Calculated properties

Calculations on Al(CH3CH(CH2)CH3)3 adsorbed on Al/Ni-terminated NiAl(110) precovered with 1.2 acac per nm² (1.64 nm² cell, acac: acetylacetonate) with rev-vdW-DF2 yield a shortest bond from adsorbate Al to surface Ni of 2.45 Å, a shortest bond from adsorbate Al to surface Al of 2.87 Å, a shortest bond from adsorbate C to surface Al of 2.12 Å, a longest Al-C bond length within the adsorbate of 2.52 Å and a longest C-C bond length within the adsorbate of 1.54 Å.